Formula, Case, Theory, Remark, Kinetic energy of the Cu along the normal (at 117.27 fs) [eV], Kinetic energy of the Cu along the normal (at 146.77 fs) [eV], Kinetic energy of the Cu along the normal (at 177.78 fs) [eV]
bare Cu(100), "recoil ejection of Cu from the surface, kick 25° from the outward normal at a random open azimuth to the Cu atom, which has 8 Cu-Cu bonds to the surface and is outermost, 1.01 nm² cell at 0 K, one trajectory after a recoil of 6.872 eV", r²SCAN molecular dynamics, "may be off, as the trajectory didn't conserve energy well", 1.12, 0.80, 0.65